B3LYP run on Li12Sc4SO11 in No. 38 finished: calculated electronic band gap = 1.41 eV
PBE+D3 run on monoclinic Na2CO3 finished: calculated electronic band gap = 4.09 eV
LAK run on Y2MoN2O2 in No. 187, at 2.5 GPa finished: calculated electronic band gap = 0.00 eV
r²SCAN run on HfTa2NbC4 in No. 139 finished: calculated electronic band gap = 0.00 eV